crystal, symmetry, system, functional, remark, surface formation energy [J/m2]
Ta6Cr5Mn(001), Immm, slab thickness = 6.5 Å, rMS-RPBEl, doubtful: it includes the strain energy of another functional's geometry, 2.91
Rh2In3(0001), P-3m1, slab thickness = 5.5 Å, HSE06, doubtful: it includes the strain energy of another functional's geometry, 1.04
Cd2SeTe(100), P4/nmm, slab thickness = 4.2 Å, HSE06, doubtful: it includes the strain energy of another functional's geometry, 0.22
SrCuAs(11-20), P-6m2, slab thickness = 4.2 Å, r2SCAN, -, 0.90
GeSiC2, Ama2, "(100) surface, 10.6 Å film", r2SCAN, "doubtful: the cells may differ in a second way, such as a distortion that only some of them made, so their differences needn't come from the stated change", -0.20
PbCd2ZnSe4, Cm, "(010) surface, 6.4 Å film", r2SCAN, -, 0.24
Y2AuP2O(110), C2/m, slab thickness = 7.7 Å, HSE06, doubtful: it includes the strain energy of another functional's geometry, 1.15
Ti8ZnSb2(100), C2/m, slab thickness = 13.5 Å, r2SCAN, -, 1.35
potassium fluoride(110), Pm-3m, slab thickness = 11.2 Å, PBEsol, -, 0.32
Mg2Zn3S5, I-4m2, "(100) surface, 3.9 Å film", HISS, doubtful: it includes the strain energy of another functional's geometry, 0.46
Fe7Si(100), I4/mmm, slab thickness = 9.8 Å, HISS, doubtful: it includes the strain energy of another functional's geometry, 1.87
Ca4Au5In, P4/mmm, "(110) surface, 10.1 Å film", r²SCAN+SOC, doubtful: it includes the strain energy of another functional's geometry, 0.65